According to r2SCAN meta-GGA, BaPt2 in P6/mmm has a spectral reflectance R(λ) at 450 nm of 48 %, a spectral reflectance R(λ) at 550 nm of 46 %, a spectral reflectance R(λ) at 633 nm of 48 % and a spectral reflectance R(λ) at 650 nm of 48 %.

According to r²SCAN+U, CeO4SrV in I4mm has an average Bader charge of Sr of 1.58 e, an average Bader charge of Ce of 2.07 e, an average Bader charge of V of 1.92 e and an average Bader charge of O of -1.39 e.

According to r2SCAN meta-GGA, GeIrRhTi in I-4m2 has a number of 4s electrons per germanium atom in filled states of 1.4, a barycentre of the filled part of the Ge 4s band referenced to the Fermi energy of -10.38 eV, a number of 4p electrons per germanium atom in filled states of 3.0 and a barycentre of the filled part of the Ge 4p band referenced to the Fermi energy of -5.00 eV.

At the r²SCAN+rVV10 level, As2BiY4 in Cmcm shows a barycentre of the filled part of the As 4s band referenced to the Fermi energy of -11.20 eV, a number of 4p electrons per arsenic atom in filled states of 3.9 and a barycentre of the filled part of the As 4p band referenced to the Fermi energy of -3.19 eV.

At the r2SCAN meta-GGA level, Al2Au4Cu3 in C2/m shows an average Bader charge of Cu of 0.14 e, an average Bader charge of Au of -1.03 e and an average Bader charge of Al of 1.85 e.

At the HSE06 hybrid DFT level, NpO5RbTi in C2/c shows a calculated E_g of 2.73 eV.

According to r2SCAN meta-GGA, KLiO4S in P6_3 has a dE_g/dP of 88.7 meV/GPa, a calculated band-gap deformation potential dE_g/d ln V of -3.51 eV, a calculated a_V (lowest direct gap) of -3.76 eV and a B of 39.5 GPa.

At the r2SCAN meta-GGA level, Li6O6RbTa in R-3m shows a mean Bader basin volume V_Bader of Rb of 21.3 Å^3, a mean Bader basin volume V_Bader of Li of 2.9 Å^3, a mean Bader basin volume V_Bader of Ta of 9.1 Å^3 and a mean Bader basin volume V_Bader of O of 15.7 Å^3.